Simulation summary

We ran DFT (r2SCAN) on ThRh<sub>3</sub>B (Pm-3m) and found that its density is 11.92 g/cm³, its energy above competing phases is -30 meV/atom, its cohesive energy is 6.62 eV/atom and its states at Fermi level is 0.08 per eV per atom.